Calculated properties

When AlLiO₂ (C2/c) (ion: O, by: vacancy, directions: 3) is calculated with a learned potential (on structures that it relaxed and DFT didn't), the O vacancy migration barrier for 3D diffusion (machine-learning potential) is 1.89 eV.